DFT results

## GeSc2STe3 [R3m], under biaxial strain of +1% in the (0001) plane
hybrid DFT (HSE06) results
density of states N(E) averaged over approximately EF ± 0.2 eV: 0.210 states/eV per atom